Relaxed structures from a DFT study of CuI (F-43m); in tension along [111]

They can include metastable forms, forms that only their symmetry keeps from distorting, and reference structures, such as a clean host or a free molecule. Many lattices were held, and may come from another functional.

The crystal (CuI), relaxed in r2SCAN with its tensile strain held at 1% and its other strains free:
{"group": "R3m", "cell": {"a": 4.241, "c": 10.52}, "sites": [["Cu", "3a", 0, 0, 0.0009], ["I", "3a", 0, 0, 0.2491]]}

The crystal (CuI), relaxed in r2SCAN with its tensile strain held at 2.5% and its other strains free:
{"group": "R3m", "cell": {"a": 4.224, "c": 10.676}, "sites": [["Cu", "3a", 0, 0, 0.9977], ["I", "3a", 0, 0, 0.7523]]}

The crystal (CuI), relaxed in r2SCAN with its tensile strain held at 5% and its other strains free:
{"group": "R3m", "cell": {"a": 4.196, "c": 10.936}, "sites": [["Cu", "3a", 0, 0, 0.0044], ["I", "3a", 0, 0, 0.2456]]}

The crystal (CuI), relaxed in r2SCAN with its tensile strain held at 7.5% and its other strains free:
{"group": "R3m", "cell": {"a": 4.173, "c": 11.197}, "sites": [["Cu", "3a", 0, 0, 0.9941], ["I", "3a", 0, 0, 0.7559]]}

The crystal (CuI), relaxed in r2SCAN with its tensile strain held at 10% and its other strains free:
{"group": "R3m", "cell": {"a": 4.151, "c": 11.457}, "sites": [["Cu", "3a", 0, 0, 0.0072], ["I", "3a", 0, 0, 0.2428]]}

The crystal (CuI), relaxed in r2SCAN with its tensile strain held at 12.5% and its other strains free:
{"group": "R3m", "cell": {"a": 4.135, "c": 11.718}, "sites": [["Cu", "3a", 0, 0, 0.9922], ["I", "3a", 0, 0, 0.7578]]}

The crystal (CuI), relaxed in r2SCAN with its tensile strain held at 15% and its other strains free:
{"group": "R3m", "cell": {"a": 4.29, "c": 11.978}, "sites": [["Cu", "3a", 0, 0, 0.0204], ["I", "3a", 0, 0, 0.7296]]}

The crystal (CuI), relaxed in r2SCAN with its tensile strain held at 14.37% and its other strains free:
{"group": "R3m", "cell": {"a": 4.142, "c": 11.912}, "sites": [["Cu", "3a", 0, 0, 0.995], ["I", "3a", 0, 0, 0.755]]}

The crystal (CuI), relaxed in r2SCAN with its tensile strain held at 13.75% and its other strains free:
{"group": "R3m", "cell": {"a": 4.137, "c": 11.848}, "sites": [["Cu", "3a", 0, 0, 0.9938], ["I", "3a", 0, 0, 0.7562]]}

The crystal (CuI), relaxed in PBEsol with its tensile strain held at 1% and its other strains free:
{"group": "R3m", "cell": {"a": 4.186, "c": 10.39}, "sites": [["Cu", "3a", 0, 0, 0.9991], ["I", "3a", 0, 0, 0.7509]]}

The crystal (CuI), relaxed in PBEsol with its tensile strain held at 2.5% and its other strains free:
{"group": "R3m", "cell": {"a": 4.169, "c": 10.544}, "sites": [["Cu", "3a", 0, 0, 0.0024], ["I", "3a", 0, 0, 0.2476]]}

The crystal (CuI), relaxed in PBEsol with its tensile strain held at 5% and its other strains free:
{"group": "R3m", "cell": {"a": 4.14, "c": 10.801}, "sites": [["Cu", "3a", 0, 0, 0.9955], ["I", "3a", 0, 0, 0.7545]]}

The crystal (CuI), relaxed in PBEsol with its tensile strain held at 7.5% and its other strains free:
{"group": "R3m", "cell": {"a": 4.114, "c": 11.058}, "sites": [["Cu", "3a", 0, 0, 0.9937], ["I", "3a", 0, 0, 0.7563]]}

The crystal (CuI), relaxed in PBEsol with its tensile strain held at 10% and its other strains free:
{"group": "R3m", "cell": {"a": 4.089, "c": 11.315}, "sites": [["Cu", "3a", 0, 0, 0.9922], ["I", "3a", 0, 0, 0.7578]]}

The crystal (CuI), relaxed in PBEsol with its tensile strain held at 12.5% and its other strains free:
{"group": "R3m", "cell": {"a": 4.067, "c": 11.573}, "sites": [["Cu", "3a", 0, 0, 0.0089], ["I", "3a", 0, 0, 0.2411]]}

The crystal (CuI), relaxed in PBEsol with its tensile strain held at 15% and its other strains free:
{"group": "R3m", "cell": {"a": 4.05, "c": 11.83}, "sites": [["Cu", "3a", 0, 0, 0.0093], ["I", "3a", 0, 0, 0.2407]]}

The crystal (CuI), relaxed in PBEsol with its tensile strain held at 17.5% and its other strains free:
{"group": "R3m", "cell": {"a": 4.243, "c": 12.087}, "sites": [["Cu", "3a", 0, 0, 0.0204], ["I", "3a", 0, 0, 0.7296]]}

The crystal (CuI), relaxed in PBEsol with its tensile strain held at 16.88% and its other strains free:
{"group": "R3m", "cell": {"a": 4.232, "c": 12.023}, "sites": [["Cu", "3a", 0, 0, 0.0182], ["I", "3a", 0, 0, 0.7318]]}

The crystal (CuI), relaxed in PBEsol with its tensile strain held at 16.57% and its other strains free:
{"group": "R3m", "cell": {"a": 4.224, "c": 11.991}, "sites": [["Cu", "3a", 0, 0, 0.0168], ["I", "3a", 0, 0, 0.7332]]}

The crystal (CuI), relaxed in PBEsol with its tensile strain held at 16.25% and its other strains free:
{"group": "R3m", "cell": {"a": 4.065, "c": 11.958}, "sites": [["Cu", "3a", 0, 0, 0.0064], ["I", "3a", 0, 0, 0.2436]]}

The crystal (CuI), relaxed in PBEsol with its tensile strain held at 15.62% and its other strains free:
{"group": "R3m", "cell": {"a": 4.056, "c": 11.893}, "sites": [["Cu", "3a", 0, 0, 0.9919], ["I", "3a", 0, 0, 0.7581]]}

The crystal (CuI), relaxed in RPBE with its tensile strain held at 1% and its other strains free:
{"group": "R3m", "cell": {"a": 4.366, "c": 10.828}, "sites": [["Cu", "3a", 0, 0, 0.9992], ["I", "3a", 0, 0, 0.7508]]}

The crystal (CuI), relaxed in RPBE with its tensile strain held at 2.5% and its other strains free:
{"group": "R3m", "cell": {"a": 4.352, "c": 10.989}, "sites": [["Cu", "3a", 0, 0, 0.9982], ["I", "3a", 0, 0, 0.7518]]}

The crystal (CuI), relaxed in RPBE with its tensile strain held at 5% and its other strains free:
{"group": "R3m", "cell": {"a": 4.33, "c": 11.257}, "sites": [["Cu", "3a", 0, 0, 0.997], ["I", "3a", 0, 0, 0.753]]}

The crystal (CuI), relaxed in RPBE with its tensile strain held at 7.5% and its other strains free:
{"group": "R3m", "cell": {"a": 4.315, "c": 11.525}, "sites": [["Cu", "3a", 0, 0, 0.9974], ["I", "3a", 0, 0, 0.7526]]}

The crystal (CuI), relaxed in RPBE with its tensile strain held at 10% and its other strains free:
{"group": "R3m", "cell": {"a": 4.414, "c": 11.793}, "sites": [["Cu", "3a", 0, 0, 0.0207], ["I", "3a", 0, 0, 0.7293]]}

The crystal (CuI), relaxed in RPBE with its tensile strain held at 6.25% and its other strains free:
{"group": "R3m", "cell": {"a": 4.321, "c": 11.391}, "sites": [["Cu", "3a", 0, 0, 0.0032], ["I", "3a", 0, 0, 0.2468]]}

The crystal (CuI), relaxed in RPBE with its tensile strain held at 8.75% and its other strains free:
{"group": "R3m", "cell": {"a": 4.377, "c": 11.659}, "sites": [["Cu", "3a", 0, 0, 0.0114], ["I", "3a", 0, 0, 0.7386]]}

The crystal (CuI), relaxed in RPBE with its tensile strain held at 8.43% and its other strains free:
{"group": "R3m", "cell": {"a": 4.322, "c": 11.624}, "sites": [["Cu", "3a", 0, 0, 0.0003], ["I", "3a", 0, 0, 0.2497]]}

The crystal (CuI), relaxed in RPBE with its tensile strain held at 8.12% and its other strains free:
{"group": "R3m", "cell": {"a": 4.319, "c": 11.591}, "sites": [["Cu", "3a", 0, 0, 0.0013], ["I", "3a", 0, 0, 0.2487]]}
